With PBEsol, we obtain for N_C (site 2 of 3) in Ti₈C₅ (R-3m) (1/20 substitution) a unit cell dimension a of 6.065 angstrom, a cell length c of 14.72 angstrom, a mean dopant–neighbour distance over the 6 closest atoms of 2.131 angstrom and a volume change per atom of -0.356 %.
Calculations on Hf2GeSiO8 (I-4) with PBEsol yield a unit cell dimension a of 4.779 angstrom and a cell length c of 10.40 angstrom.
Calculations on Sn₂Ge₃Si₇ (P3m1) with r²SCAN yield a unit cell dimension a of 4.007 angstrom and a cell length c of 19.78 angstrom.
With PBEsol, we obtain for CdZnNCl (R3m) a unit cell dimension a of 3.462 angstrom, a cell length c of 20.59 angstrom, a density of 5.296 g/cm^3, an average nearest-neighbor distance of 2.180 angstrom and a smallest interatomic separation of 2.011 angstrom.
With PBE, we obtain for Br_Se (next to 3 Cd and 1 Zn) in ordered Cd₀.₅Zn₀.₅S₀.₅Se₀.₅ (P3m1) (1/8 substitution) a unit cell dimension a of 4.110 angstrom, a cell length c of 13.81 angstrom, a mean dopant–neighbour distance over the 4 closest atoms of 2.814 angstrom and a volume change per atom of 1.659 %.
With PBE, we obtain for N_C (next to 4 C) in SiC (Pmm2) (biaxial ε_∥ = +2.4% on (010), doping level 1/16) a unit cell dimension a of 2.970 angstrom, a lattice parameter b of 6.715 angstrom, a cell length c of 4.484 angstrom, a mean dopant–neighbour distance over the 4 closest atoms of 1.800 angstrom and a volume change per atom of 0.476 %.
Calculations on Cd_Ga (site 1 of 4) in Ga₄Al₂P₅As (Pmm2) (Cd doping level: 6.25%) with PBEsol yield a unit cell dimension a of 3.892 angstrom, a lattice parameter b of 3.873 angstrom, a cell length c of 16.55 angstrom, a mean dopant–neighbour distance over the 4 closest atoms of 2.501 angstrom and a volume change per atom of 0.775 %.
Calculations on δ-HfN with PBE yield a unit cell dimension a of 4.549 angstrom, a density of 13.59 g/cm^3, an average nearest-neighbor distance of 2.274 angstrom and a smallest interatomic separation of 2.274 angstrom. Measurements on it find a = 4.525 Å (rock-salt) and a density of 13.8 g/cm³.
With PBE, we obtain for Ga₂SiTe (P3m1) a unit cell dimension a of 4.200 angstrom, a cell length c of 7.031 angstrom, a density of 4.563 g/cm^3, an average nearest-neighbor distance of 2.520 angstrom and a smallest interatomic separation of 2.435 angstrom.
Calculations on Ga5AlP6 (Pm) with PBE yield a unit cell dimension a of 6.738 angstrom, a lattice parameter b of 3.896 angstrom, a cell length c of 9.532 angstrom, a density of 3.726 g/cm^3, an average nearest-neighbor distance of 2.382 angstrom and an angle between the a and c axes of the conventional cell of 90.04 degrees.
With PBEsol, we obtain for P_As in Li₂BiAsO₆ (R3) (1/4 substitution) a unit cell dimension a of 5.158 angstrom, a cell length c of 14.09 angstrom, a mean dopant–neighbour distance over the 6 closest atoms of 1.740 angstrom and a volume change per atom of -1.565 %.
Calculations on Cl_N in Hf₂CN (P4/mmm) (1/8 substitution) with PBE yield a unit cell dimension a of 3.281 angstrom, a cell length c of 4.628 angstrom, a mean dopant–neighbour distance over the 6 closest atoms of 2.524 angstrom and a volume change per atom of 3.030 %.